Crystal	Symmetry	Theory	Result
Ca2Cu4Se3S	Cm	PET-MAD-S 1.6 (machine-learned potential)	E$_f$ -1.0 eV/atom
monoclinic InAl$_2$AsPSb	C2, #5	r2SCAN meta-GGA	effective mass of electrons 0.13 mₑ